{"compound": "monoclinic Cl1 In1 Se1", "space_group": "Cm", "method": "HSE06 with spin-orbit coupling", "share of the conduction edge's spins on one axis in HSE06 [%]": 96, "spin splitting at the conduction edge in HSE06 [meV]": 0.000, "band gap with spin-orbit coupling in HSE06 [eV]": 2.66, "spin splitting at the valence edge in HSE06 [meV]": 46, "Rashba coefficient of the conduction edge in HSE06 [eV Å]": 0.06, "overall share of the conduction edge's spins on one axis in HSE06 [%]": 83}
{"compound": "PbZrO3", "space_group": "R3c", "method": "HSE06 with spin-orbit coupling", "share of the conduction edge's spins on one axis in HSE06 [%]": 71, "spin splitting at the conduction edge in HSE06 [meV]": 16, "band gap with spin-orbit coupling in HSE06 [eV]": 3.85, "share of the valence edge's spins on one axis in HSE06 [%]": 93, "spin splitting at the valence edge in HSE06 [meV]": 8, "Rashba coefficient of the conduction edge in HSE06 [eV Å]": 0.36}